DFT results

Task: estimate the DFT (r2SCAN) result for MgCu2Ga3 (P4mm).
Answer: bulk modulus 75 GPa

Task: estimate the the study of adsorption in HSE06 (starting from r2SCAN+rVV10's structures) result for a (112)-oriented CuAu-I ordered InGaAs₂ surface.
Answer: HSE06 adsorption energy of O 1.15 eV, HSE06 adsorption energy of S 0.19 eV and HSE06 adsorption energy difference ΔE_O* − ΔE_S* 0.95 eV